DFT results

1. Rh (Fm-3m), in compression along [110], other stresses relaxed: r2SCAN (remark: past the first instability in r2SCAN) shortest Rh-Rh distance among the unstrained crystal's neighbours, at the first peak of stress 2.22 Å, largest Rh-Rh interatomic distance at the first peak in stress, among neighbors in the unstrained structure 2.81 Å